{"compound": "Sb_Si at the coincidence-site interface between C54 TiSi₂(001) and bilayer graphene", "system": "0.59 nm² of interface per solute atom, supercell of 1:4 surface unit cells, rotated 0.1°, graphene strain -2.8% and -3.4%, cell setting with a shortest and c longest", "method": "r2SCAN+rVV10", "remark": "not checked against measurements; an idealized interface, with no sites tried inside the graphene; the fracture surfaces are metastable", "free-surface segregation energy from a substitutional site in bulk TiSi2 (negative if bound) (solute on the graphene fracture surface) [eV]": 2.48}